First-principles data

Zn at the Σ3 (112)[1-10] symmetric tilt grain boundary in fcc Cu (one solute atom per 0.63 nm²) was studied in DFT-r2SCAN (remark: this method missed its lab check), where its minimum segregation energy over all sites, relative to a substitutional site in bulk Cu (negative if bound) equals -0.07 eV.